Calculated properties

crystal & symmetry & lab value & functional & remark & result \\
\hline
ScAsS3 & P21/m, monoclinic & - & r2SCAN+D4 & - & r2SCAN phonon thermal conductivity in the a direction at room temperature from Boltzmann transport theory 5.83 W/m-K; b-axis lattice thermal conductivity at room temperature from the Boltzmann transport equation with r2SCAN 9.79 W/m-K; lattice thermal conductivity κ_L in the c direction at room temperature from the phonon BTE with the r2SCAN functional 1.36 W/m-K; r2SCAN BTE 4ph share of heat-carrying phonon scattering at room temperature 3.6 %; phonon MFP at 50% of cumulative κ_L at room temperature from the Boltzmann transport equation with r2SCAN 55.0 nm; average LTC at room temperature excluding isotope scattering, from r2SCAN Boltzmann transport calculations 5.67 W/m-K \\
Cu3AlSe4 & I-42m, tetragonal & - & r2SCAN meta-GGA & without scattering by electrons; metallic, and in good metals electrons carry most of the heat; the lattice part leaves out scattering by electrons, so may be too high & r2SCAN phonon thermal conductivity in the a direction at room temperature from Boltzmann transport theory 10.64 W/m-K; b-axis lattice thermal conductivity at room temperature from the Boltzmann transport equation with r2SCAN 10.64 W/m-K; lattice thermal conductivity κ_L in the c direction at room temperature from the phonon BTE with the r2SCAN functional 10.76 W/m-K; average LTC at room temperature excluding isotope scattering, from r2SCAN Boltzmann transport calculations 10.88 W/m-K; κ_L along the highest-κ direction at room temperature (r2SCAN, BTE) 10.76 W/m-K \\
HgZn2Te3 & Cc & - & r2SCAN+rVV10 & - & r2SCAN phonon thermal conductivity in the a direction at room temperature from Boltzmann transport theory 1.77 W/m-K; b-axis lattice thermal conductivity at room temperature from the Boltzmann transport equation with r2SCAN 1.46 W/m-K; lattice thermal conductivity κ_L in the c direction at room temperature from the phonon BTE with the r2SCAN functional 1.80 W/m-K; phonon MFP at 50% of cumulative κ_L at room temperature from the Boltzmann transport equation with r2SCAN 97.2 nm; average LTC at room temperature excluding isotope scattering, from r2SCAN Boltzmann transport calculations 1.70 W/m-K; r2SCAN BTE 4ph share of heat-carrying phonon scattering at room temperature 25.1 % \\
InGaN2 & P3m1, trigonal & - & r2SCAN meta-GGA & - & r2SCAN phonon thermal conductivity in the a direction at room temperature from Boltzmann transport theory 82.96 W/m-K; b-axis lattice thermal conductivity at room temperature from the Boltzmann transport equation with r2SCAN 82.96 W/m-K; lattice thermal conductivity κ_L in the c direction at room temperature from the phonon BTE with the r2SCAN functional 64.69 W/m-K; phonon MFP at 50% of cumulative κ_L at room temperature from the Boltzmann transport equation with r2SCAN 213.9 nm; average LTC at room temperature excluding isotope scattering, from r2SCAN Boltzmann transport calculations 80.28 W/m-K; r2SCAN BTE 4ph share of heat-carrying phonon scattering at room temperature 6.0 % \\
GeSi3Te4 & R3m, rhombohedral & - & r2SCAN+rVV10 & without scattering by electrons & r2SCAN phonon thermal conductivity in the a direction at room temperature from Boltzmann transport theory 5.13 W/m-K; b-axis lattice thermal conductivity at room temperature from the Boltzmann transport equation with r2SCAN 5.13 W/m-K; lattice thermal conductivity κ_L in the c direction at room temperature from the phonon BTE with the r2SCAN functional 3.87 W/m-K; average LTC at room temperature excluding isotope scattering, from r2SCAN Boltzmann transport calculations 4.82 W/m-K; κ_L along the highest-κ direction at room temperature (r2SCAN, BTE) 5.13 W/m-K \\
MgHgS2 & P-4m2, tetragonal & - & r2SCAN meta-GGA & - & r2SCAN phonon thermal conductivity in the a direction at room temperature from Boltzmann transport theory 3.07 W/m-K; b-axis lattice thermal conductivity at room temperature from the Boltzmann transport equation with r2SCAN 3.07 W/m-K; lattice thermal conductivity κ_L in the c direction at room temperature from the phonon BTE with the r2SCAN functional 1.39 W/m-K; phonon MFP at 50% of cumulative κ_L at room temperature from the Boltzmann transport equation with r2SCAN 9.5 nm; average LTC at room temperature excluding isotope scattering, from r2SCAN Boltzmann transport calculations 2.54 W/m-K; r2SCAN BTE 4ph share of heat-carrying phonon scattering at room temperature 30.7 % \\
Cu2SiSe3 & Cc, monoclinic & - & r2SCAN+rVV10 & - & r2SCAN phonon thermal conductivity in the a direction at room temperature from Boltzmann transport theory 3.97 W/m-K; b-axis lattice thermal conductivity at room temperature from the Boltzmann transport equation with r2SCAN 4.00 W/m-K; lattice thermal conductivity κ_L in the c direction at room temperature from the phonon BTE with the r2SCAN functional 4.13 W/m-K; phonon MFP at 50% of cumulative κ_L at room temperature from the Boltzmann transport equation with r2SCAN 155.3 nm; average LTC at room temperature excluding isotope scattering, from r2SCAN Boltzmann transport calculations 4.02 W/m-K; r2SCAN BTE 4ph share of heat-carrying phonon scattering at room temperature 14.9 % \\
CuSbS & Pnma, orthorhombic & - & r2SCAN meta-GGA & without scattering by electrons & r2SCAN phonon thermal conductivity in the a direction at room temperature from Boltzmann transport theory 3.56 W/m-K; b-axis lattice thermal conductivity at room temperature from the Boltzmann transport equation with r2SCAN 6.13 W/m-K; lattice thermal conductivity κ_L in the c direction at room temperature from the phonon BTE with the r2SCAN functional 3.29 W/m-K; average LTC at room temperature excluding isotope scattering, from r2SCAN Boltzmann transport calculations 4.35 W/m-K; κ_L along the highest-κ direction at room temperature (r2SCAN, BTE) 6.13 W/m-K \\
Ga2SbSe4 & P4/nnc, tetragonal & - & r2SCAN+rVV10 & - & r2SCAN phonon thermal conductivity in the a direction at room temperature from Boltzmann transport theory 1.88 W/m-K; b-axis lattice thermal conductivity at room temperature from the Boltzmann transport equation with r2SCAN 1.88 W/m-K; lattice thermal conductivity κ_L in the c direction at room temperature from the phonon BTE with the r2SCAN functional 3.86 W/m-K; phonon MFP at 50% of cumulative κ_L at room temperature from the Boltzmann transport equation with r2SCAN 61.0 nm; average LTC at room temperature excluding isotope scattering, from r2SCAN Boltzmann transport calculations 2.59 W/m-K; r2SCAN BTE 4ph share of heat-carrying phonon scattering at room temperature 6.9 % \\
KNdO2 & R-3m, rhombohedral & - & r2SCAN meta-GGA & - & r2SCAN phonon thermal conductivity in the a direction at room temperature from Boltzmann transport theory 8.16 W/m-K; b-axis lattice thermal conductivity at room temperature from the Boltzmann transport equation with r2SCAN 8.16 W/m-K; lattice thermal conductivity κ_L in the c direction at room temperature from the phonon BTE with the r2SCAN functional 3.26 W/m-K; phonon MFP at 50% of cumulative κ_L at room temperature from the Boltzmann transport equation with r2SCAN 24.2 nm; average LTC at room temperature excluding isotope scattering, from r2SCAN Boltzmann transport calculations 6.62 W/m-K; r2SCAN BTE 4ph share of heat-carrying phonon scattering at room temperature 9.5 % \\
Sr3SbBr3 & Pm-3m & - & r2SCAN+rVV10 & - & r2SCAN phonon thermal conductivity in the a direction at room temperature from Boltzmann transport theory 1.99 W/m-K; b-axis lattice thermal conductivity at room temperature from the Boltzmann transport equation with r2SCAN 1.99 W/m-K; lattice thermal conductivity κ_L in the c direction at room temperature from the phonon BTE with the r2SCAN functional 1.99 W/m-K; phonon MFP at 50% of cumulative κ_L at room temperature from the Boltzmann transport equation with r2SCAN 8.2 nm; average LTC at room temperature excluding isotope scattering, from r2SCAN Boltzmann transport calculations 2.00 W/m-K; r2SCAN BTE 4ph share of heat-carrying phonon scattering at room temperature 28.4 % \\
Ag2CuTaTe4 & P-42m, tetragonal & - & r2SCAN meta-GGA & - & r2SCAN phonon thermal conductivity in the a direction at room temperature from Boltzmann transport theory 2.37 W/m-K; b-axis lattice thermal conductivity at room temperature from the Boltzmann transport equation with r2SCAN 2.37 W/m-K; lattice thermal conductivity κ_L in the c direction at room temperature from the phonon BTE with the r2SCAN functional 3.26 W/m-K; phonon MFP at 50% of cumulative κ_L at room temperature from the Boltzmann transport equation with r2SCAN 123.8 nm; average LTC at room temperature excluding isotope scattering, from r2SCAN Boltzmann transport calculations 2.68 W/m-K; r2SCAN BTE 4ph share of heat-carrying phonon scattering at room temperature 16.3 % \\
In2AsP & P-4m2, tetragonal & - & r2SCAN+rVV10 & - & r2SCAN phonon thermal conductivity in the a direction at room temperature from Boltzmann transport theory 38.68 W/m-K; b-axis lattice thermal conductivity at room temperature from the Boltzmann transport equation with r2SCAN 38.68 W/m-K; lattice thermal conductivity κ_L in the c direction at room temperature from the phonon BTE with the r2SCAN functional 36.00 W/m-K; phonon MFP at 50% of cumulative κ_L at room temperature from the Boltzmann transport equation with r2SCAN 949.9 nm; average LTC at room temperature excluding isotope scattering, from r2SCAN Boltzmann transport calculations 37.89 W/m-K; r2SCAN BTE 4ph share of heat-carrying phonon scattering at room temperature 33.0 % \\
Lu2WO6 & P2/c & - & r2SCAN meta-GGA & - & r2SCAN phonon thermal conductivity in the a direction at room temperature from Boltzmann transport theory 4.88 W/m-K; b-axis lattice thermal conductivity at room temperature from the Boltzmann transport equation with r2SCAN 5.72 W/m-K; lattice thermal conductivity κ_L in the c direction at room temperature from the phonon BTE with the r2SCAN functional 4.91 W/m-K; phonon MFP at 50% of cumulative κ_L at room temperature from the Boltzmann transport equation with r2SCAN 51.2 nm; average LTC at room temperature excluding isotope scattering, from r2SCAN Boltzmann transport calculations 5.10 W/m-K; r2SCAN BTE 4ph share of heat-carrying phonon scattering at room temperature 4.0 % \\
KGdS4 & P4/nbm, tetragonal & - & r2SCAN meta-GGA & without scattering by spins & r2SCAN phonon thermal conductivity in the a direction at room temperature from Boltzmann transport theory 4.36 W/m-K; b-axis lattice thermal conductivity at room temperature from the Boltzmann transport equation with r2SCAN 4.36 W/m-K; lattice thermal conductivity κ_L in the c direction at room temperature from the phonon BTE with the r2SCAN functional 1.61 W/m-K; average LTC at room temperature excluding isotope scattering, from r2SCAN Boltzmann transport calculations 3.47 W/m-K; κ_L along the highest-κ direction at room temperature (r2SCAN, BTE) 4.36 W/m-K \\
InGeSe & R-3m, rhombohedral & - & r2SCAN+rVV10 & - & r2SCAN phonon thermal conductivity in the a direction at room temperature from Boltzmann transport theory 16.22 W/m-K; b-axis lattice thermal conductivity at room temperature from the Boltzmann transport equation with r2SCAN 16.22 W/m-K; lattice thermal conductivity κ_L in the c direction at room temperature from the phonon BTE with the r2SCAN functional 1.93 W/m-K; phonon MFP at 50% of cumulative κ_L at room temperature from the Boltzmann transport equation with r2SCAN 93.9 nm; average LTC at room temperature excluding isotope scattering, from r2SCAN Boltzmann transport calculations 11.97 W/m-K; r2SCAN BTE 4ph share of heat-carrying phonon scattering at room temperature 13.0 % \\
ZnSiAsP & I212121, orthorhombic & - & r2SCAN+rVV10 & - & r2SCAN phonon thermal conductivity in the a direction at room temperature from Boltzmann transport theory 21.42 W/m-K; b-axis lattice thermal conductivity at room temperature from the Boltzmann transport equation with r2SCAN 20.76 W/m-K; lattice thermal conductivity κ_L in the c direction at room temperature from the phonon BTE with the r2SCAN functional 19.70 W/m-K; phonon MFP at 50% of cumulative κ_L at room temperature from the Boltzmann transport equation with r2SCAN 332.4 nm; average LTC at room temperature excluding isotope scattering, from r2SCAN Boltzmann transport calculations 21.37 W/m-K; r2SCAN BTE 4ph share of heat-carrying phonon scattering at room temperature 6.9 % \\
AgCdGaTe3 & Cm & - & r2SCAN+rVV10 & - & r2SCAN phonon thermal conductivity in the a direction at room temperature from Boltzmann transport theory 1.46 W/m-K; b-axis lattice thermal conductivity at room temperature from the Boltzmann transport equation with r2SCAN 1.95 W/m-K; lattice thermal conductivity κ_L in the c direction at room temperature from the phonon BTE with the r2SCAN functional 1.53 W/m-K; phonon MFP at 50% of cumulative κ_L at room temperature from the Boltzmann transport equation with r2SCAN 49.1 nm; average LTC at room temperature excluding isotope scattering, from r2SCAN Boltzmann transport calculations 1.67 W/m-K; r2SCAN BTE 4ph share of heat-carrying phonon scattering at room temperature 30.2 % \\
perovskite SrBiO3 & - & - & r2SCAN meta-GGA & - & r2SCAN phonon thermal conductivity in the a direction at room temperature from Boltzmann transport theory 1.94 W/m-K; b-axis lattice thermal conductivity at room temperature from the Boltzmann transport equation with r2SCAN 1.82 W/m-K; lattice thermal conductivity κ_L in the c direction at room temperature from the phonon BTE with the r2SCAN functional 1.91 W/m-K; phonon MFP at 50% of cumulative κ_L at room temperature from the Boltzmann transport equation with r2SCAN 17.2 nm; average LTC at room temperature excluding isotope scattering, from r2SCAN Boltzmann transport calculations 1.90 W/m-K; r2SCAN BTE 4ph share of heat-carrying phonon scattering at room temperature 16.5 % \\
Li4Ta3NbO12 & R3, rhombohedral & - & r2SCAN meta-GGA & - & r2SCAN phonon thermal conductivity in the a direction at room temperature from Boltzmann transport theory 4.28 W/m-K; b-axis lattice thermal conductivity at room temperature from the Boltzmann transport equation with r2SCAN 4.28 W/m-K; lattice thermal conductivity κ_L in the c direction at room temperature from the phonon BTE with the r2SCAN functional 5.19 W/m-K; phonon MFP at 50% of cumulative κ_L at room temperature from the Boltzmann transport equation with r2SCAN 23.6 nm; average LTC at room temperature excluding isotope scattering, from r2SCAN Boltzmann transport calculations 4.60 W/m-K; r2SCAN BTE 4ph share of heat-carrying phonon scattering at room temperature 6.2 % \\
CuPt-ordered InGaP2 & - & - & r2SCAN meta-GGA & - & r2SCAN phonon thermal conductivity in the a direction at room temperature from Boltzmann transport theory 45.74 W/m-K; b-axis lattice thermal conductivity at room temperature from the Boltzmann transport equation with r2SCAN 45.74 W/m-K; lattice thermal conductivity κ_L in the c direction at room temperature from the phonon BTE with the r2SCAN functional 42.45 W/m-K; phonon MFP at 50% of cumulative κ_L at room temperature from the Boltzmann transport equation with r2SCAN 332.1 nm; average LTC at room temperature excluding isotope scattering, from r2SCAN Boltzmann transport calculations 45.84 W/m-K; r2SCAN BTE 4ph share of heat-carrying phonon scattering at room temperature 20.0 % \\
HgZnTe2 & I-42d, tetragonal & - & r2SCAN+rVV10 & - & r2SCAN phonon thermal conductivity in the a direction at room temperature from Boltzmann transport theory 1.05 W/m-K; b-axis lattice thermal conductivity at room temperature from the Boltzmann transport equation with r2SCAN 1.05 W/m-K; lattice thermal conductivity κ_L in the c direction at room temperature from the phonon BTE with the r2SCAN functional 1.12 W/m-K; phonon MFP at 50% of cumulative κ_L at room temperature from the Boltzmann transport equation with r2SCAN 41.3 nm; average LTC at room temperature excluding isotope scattering, from r2SCAN Boltzmann transport calculations 1.08 W/m-K; r2SCAN BTE 4ph share of heat-carrying phonon scattering at room temperature 32.4 % \\
2H-InSe & P63/mmc, hexagonal & InSe (γ, R3m): thermal conductivity = 8.5 W/(m K) (in the basal plane), thermal conductivity = 0.76 W/(m K) (along c) & r2SCAN+rVV10 & - & r2SCAN phonon thermal conductivity in the a direction at room temperature from Boltzmann transport theory 12.07 W/m-K; b-axis lattice thermal conductivity at room temperature from the Boltzmann transport equation with r2SCAN 12.07 W/m-K; lattice thermal conductivity κ_L in the c direction at room temperature from the phonon BTE with the r2SCAN functional 1.61 W/m-K; phonon MFP at 50% of cumulative κ_L at room temperature from the Boltzmann transport equation with r2SCAN 95.5 nm; average LTC at room temperature excluding isotope scattering, from r2SCAN Boltzmann transport calculations 8.75 W/m-K; r2SCAN BTE 4ph share of heat-carrying phonon scattering at room temperature 16.8 % \\
CuCd2GaTe4 & I-42m, tetragonal & - & r2SCAN meta-GGA & - & r2SCAN phonon thermal conductivity in the a direction at room temperature from Boltzmann transport theory 4.51 W/m-K; b-axis lattice thermal conductivity at room temperature from the Boltzmann transport equation with r2SCAN 4.51 W/m-K; lattice thermal conductivity κ_L in the c direction at room temperature from the phonon BTE with the r2SCAN functional 4.11 W/m-K; phonon MFP at 50% of cumulative κ_L at room temperature from the Boltzmann transport equation with r2SCAN 100.2 nm; average LTC at room temperature excluding isotope scattering, from r2SCAN Boltzmann transport calculations 4.43 W/m-K; r2SCAN BTE 4ph share of heat-carrying phonon scattering at room temperature 17.0 % \\